Calculated properties

## Rh1 V1 [#65]
DFT (r2SCAN) results
ΔHf: -0.44 eV per atom

## Br1 Sc1 Si1 [#164]
r2SCAN+rVV10 results
ΔHf: -1.19 eV per atom

## Hf3Te2 [I4/mmm]
r2SCAN+rVV10 results
ΔHf: -0.71 eV per atom

## Al4 Ir1 La1 Si2 [#123]
DFT (r2SCAN) results
ΔHf: -0.72 eV per atom

## La2 N3 Th1 [#164]
DFT-PBE results
ΔHf: -1.43 eV per atom

## Sm4N2Se3 [C2/m]
DFT (r2SCAN) results
ΔHf: -2.06 eV per atom

## Pb5 Sn4 Te10 [#166]
DFT (r2SCAN) results
ΔHf: -0.36 eV per atom

## B1 Sc3 Sn1 [#221]
r2SCAN+rVV10 results
ΔHf: -0.70 eV per atom

## Ni2 Pb2 Sc1 Zr1 [#160]
DFT (r2SCAN) results
ΔHf: -0.47 eV per atom

## Al1 I3 Te1 Tl2 [#2]
r2SCAN+rVV10 results
ΔHf: -0.66 eV per atom

## Ba1 Cu6 Th2 [#191]
DFT (r2SCAN) results
ΔHf: -0.12 eV per atom

## Pb2ZnTeO6 [Fm-3m]
r2SCAN+rVV10 results
ΔHf: -1.36 eV per atom

## CaNi4Cd2 [P42/mnm]
DFT (r2SCAN) results
ΔHf: 0.04 eV per atom

## Be1 Ir2 [#139]
DFT-PBE results
ΔHf: -0.30 eV per atom

## Co1 Ir3 [#221]
DFT (r2SCAN) results
ΔHf: 0.04 eV per atom

## KBaFe2O6 [R-3m]
r2SCAN+U results
ΔHf: -1.78 eV per atom